First-principles data

At the r²SCAN+rVV10 level, CoCp2 adsorbed on Ge(100)-(2×1), with one H on each dimer atom (coverage 0.78 per nm², intact) (remark: not checked against measurements; the gap nearly closes, so it's sensitive to the cell and method) shows an adsorption energy (negative if bound) of -0.52 eV.

According to CCSD(T)//ωB97X-D3(BJ), the gas-phase dissociative ionization e⁻ + SiH2(iPr) → SiH2⁺ + iPr + 2 e⁻ (remark: not checked against measurements) has a thermodynamic threshold energy at 0 K of 11.54 eV.

At the HSE06-D3(BJ)//r²SCAN+rVV10 with a CCSD(T) cluster correction level, the etch step (*O)2Si(CH3)2 + HF(g) + HF(g) → (*O)2SiF(CH3) + CH4(g) + HF(g) (HF replacing CH3, with a second HF as the proton's relay) on amorphous SiO2 with 4.1 Si-CH3 per nm² (at the Si that starts bonded to O at 1.64, O at 1.65, C at 1.84 and C at 1.85 Å, whose 1.85 Å bond breaks, 1.45 nm² cell) (remark: not checked against measurements; one patch of a glass that a learned potential made; one site of one small amorphous model) shows a pre-reaction coadsorption energy of the two molecules (negative values indicate binding) of -0.75 eV.

According to ωB97X-D3(BJ), the gas-phase reaction Al(CH3)3 + Si(NH2)4 → Al(NHSi(NH2)3)(CH3)2 + CH4 (second reactant: a molecular model of an amino group; surface modeled: silicon nitride) (remark: the new group bends back onto the metal, which a surface may not allow) has a r_Al–N (new bond in product 1) of 1.86 angstrom, a Mayer bond order (MBO) of the newly formed Al–N bond in the first product of 0.82 and a q_Hirshfeld(Al) in product 1 of 0.47 e.

At the r²SCAN ΔSCF level, a Zn atom (neighbours O at 1.94, 1.98, 1.99 and 2.14 Å; nearest metal Zn at 2.78 Å; 3.58 Å from the defect) at an O vacancy (charge +2; the missing O was bonded to 1 In, 1 Ga and 2 Zn; nearest metals Ga at 1.9 Å, In at 2.4 Å, Zn at 2.4 Å, Zn at 2.9 Å and Zn at 3.0 Å) in amorphous oxide with a metal composition of In:Ga:Zn = 3:1:2 (remark: not checked against measurements; a learned potential made the glass; includes a lasting rearrangement of the glass; without the cell's charged background, about 0.2 eV higher per unit of positive charge) shows a Zn 2p core-level binding energy shift relative to the Zn average in the defect-free film of 0.45 eV.

According to r²SCAN+rVV10//rev-vdW-DF2, CH3C(CH2)CH3 adsorbed on Al-terminated RuAl(100) (remark: the same calculation in rev-vdW-DF2 missed its lab check on binding energies) has an adsorption free energy in the harmonic approximation at 200 °C and 10 Pa of 0.60 eV, an adsorption free energy in the harmonic approximation at 300 °C and 10 Pa of 0.87 eV and an adsorption free energy in the harmonic approximation at 400 °C and 10 Pa of 1.13 eV.

At the r²SCAN+rVV10 level, Y-doped tetragonal (P42/nmc) Hf0.5Zr0.5O2 with Y on 18.8% of cation sites and compensating vacancies on 4.69% of O sites (relaxed lattice parameters and positions (zero stress), one Hf13Zr13Y6O61 SQS, no configurational averaging) (remark: this method missed its lab check; the polar phase is strongly distorted; a more distorted form of the stress-free polar phase is lower; the tetragonal cell is distorted, and is tetragonal only on average; nearer to cubic than to tetragonal) shows a relative energy with respect to the ferroelectric Pca2_1 phase of -76.6 meV per formula unit.

According to rev-vdW-DF2, CF on C-precovered Ru(0001) (3.9 C/nm²) (supercell area of 1.02 nm²) (remark: this method missed its lab check on clean surfaces; the search may have missed a lower arrangement of the layer) has a formation energy relative to CH4(g), HF(g) and H2(g) of 1.52 eV and an adsorption energy difference from the bare surface (positive if weaker) of 0.48 eV.

According to RPBE//rev-vdW-DF2, adsorbed layer of O atoms on Cu(111) (supercell area of 0.9 nm²) has an integral formation energy per adsorbate at 1.1 nm⁻², referred to gaseous O2 of -1.27 eV and an integral formation energy per adsorbate at 4.4 nm⁻², referred to gaseous O2 of -1.30 eV.

At the transition-state theory on rev-vdW-DF2//r²SCAN+rVV10 level, the reaction SiPh(OMe)3 → SiPh(OMe)2* + OMe* (SiPh(OMe)3 = trimethoxy(phenyl)silane) on bare Mo(110) surface (1.12 nm² surface unit cell, gas-phase pressure of 10 Pa) (remark: this method missed its lab check on sticking probabilities; crowded by its periodic images) shows an activation energy for reaction out of the adsorbed state from the Arrhenius equation at 250 °C of 0.41 eV, a decadic logarithm of the rate coefficient in s⁻¹ for reaction out of the adsorbed state at 250 °C of 8.2, a decadic logarithm of the reverse reaction rate constant, k in s⁻¹, at 250 °C of 3.0 and a log10 of the gross forward rate per site in s⁻¹ at 250 °C, not corrected for the reverse reaction of 4.2.

According to ωB97X-D3(BJ), the gas-phase oxidative addition Rh(hfac)(CO)2 + H2 → RhH2(hfac)(CO)2 (hfac: hexafluoroacetylacetonate) has a net atomic charge of Rh in the product from Hirshfeld population analysis of 0.33 e.

According to r²SCAN+rVV10, a vacuum-separated HfO2 (011) slab containing 12 cation planes and constructed from the non-centrosymmetric orthorhombic structure (space group Pca2_1) (polar axis ∥ c, H2O adsorbed on both sides (3 per side per 37 Å² cell), the positive side losing 1 H⁺ per cell to the negative side) (remark: not checked against measurements) has an effective coordination number in cation layer 1, counted from the positively polarized surface of 6.4, an effective coordination number in cation layer 2, counted from the positively polarized surface of 6.9, an effective coordination number in cation layer 3, counted from the positively polarized surface of 6.8, an effective coordination number in cation layer 4, counted from the positively polarized surface of 6.8, an effective coordination number in cation layer 5, counted from the positively polarized surface of 6.8 and an effective coordination number in cation layer 6, counted from the positively polarized surface of 6.8.

At the PBEsol level, the Ti adatom on Al/Ti-terminated D022 Al3Ti(112) (unreconstructed) (remark: the same calculation in r2SCAN missed its lab check on pure metals' adatoms; its lowest form is Ti on Al's site plus Al adatom; uses lower magnetic states in which it wasn't relaxed; this ideal face wouldn't be stable in equilibrium) shows an energy barrier to migration at right angles to [11-1] of 1.07 eV, a diffusion activation energy Q = E_f + Em across [11-1], stoichiometric crystal at 300 °C of 3.16 eV and a migration barrier across [11-1] relative to the lowest metastable state on the path of 0.64 eV.

According to HSE06 + transition-state theory with r²SCAN prefactors, interstitial H in amorphous In-Ga oxide (In:Ga = 1:1) (mean over sites) (remark: a learned potential made the glass; not checked against measurements; in r2SCAN it would probably ionise first at some sites) has a lg(k/s⁻¹) for the lowest-barrier H jump from metal to metal at 100 °C in charge state -1 of 2.3, a lg(k/s⁻¹) for the lowest-barrier H jump from metal to metal at 250 °C in charge state -1 of 5.4 and a lg(k/s⁻¹) for the lowest-barrier H jump from metal to metal at 400 °C in charge state -1 of 7.1.

At the PBEsol level, interstitial P in zinc-blende ZnS (F-43m) (in the lowest form on its migration path) (remark: a rival form or path lies close; not checked against measurements) shows a charge-state -1 relaxation volume, Fermi level pinned to the valence band edge of 20.3 Å^3 and a relaxation volume in charge state -1 with the Fermi level at the conduction band minimum of 11.6 Å^3.

At the r²SCAN-D4//ωB97X-D3(BJ) level, gaseous SiMe3F (name: fluorotrimethylsilane) (remark: not checked against measurements) shows an ionization energy without geometry relaxation of 10.39 eV and a first adiabatic ionization energy of 9.56 eV.